LDA run on Al2Ni2PtRu in P4mm, no. 99 finished: density of states within about 0.2 eV of the Fermi level = 0.887 states/eV per atom
PBEsol+DMFT run on anti-CdI2-type Ti2O in P-3m1 finished: largest lasting moment of a d shell in the paramagnet = 0.071 μB, largest instantaneous moment of a d shell = 1.575 μB
r2SCAN run on Ga3Ni4Ge in R3, no. 146 finished: lattice constant a = 6.558 Å, lattice constant c = 7.911 Å
HISS+SOC run on AgLaCaTe3 in P21/m, no. 11 finished: computed band gap = 1.14 eV